Computed values

According to SevenNet-0 (machine-learned potential), AlSe<sub>2</sub> in Pa-3, No. 205 (remark: doubtful: it includes the strain energy of another functional's geometry) has a relative energy E<sub>rel</sub> (reference: P1 structure) of 177.3 meV atom⁻¹.
At the HSE level, TeSe in Fm-3m, No. 225 (remark: doubtful: it includes the strain energy of another functional's geometry) shows a relative energy E<sub>rel</sub> (reference: P1 structure) of 176.3 meV atom⁻¹.
According to rev-vdW-DF2, MoSeTe in P-3m1, No. 164 has a relative energy E<sub>rel</sub> (reference: P1 structure) of -41.44 meV atom⁻¹.
At the BEEF-vdW level, SeO2 in I41/amd shows a relative energy E<sub>rel</sub> (reference: P1 structure) of 444.7 meV atom⁻¹.
According to non-SCC DFTB (tight binding), SiO2 in P6222 has a relative energy E<sub>rel</sub> (reference: P1 structure) of -23.20 meV atom⁻¹.
At the HSE06+D3(BJ) level, ZrSeTe in P3m1, No. 156 (remark: doubtful: it includes the strain energy of another functional's geometry) shows a relative energy E<sub>rel</sub> (reference: P1 structure) of -6.97 meV atom⁻¹.
According to rigid-ion Morse (force field), tetragonal rutile tin(IV) oxide has a relative energy E<sub>rel</sub> (reference: P1 structure) of -617.7 meV atom⁻¹.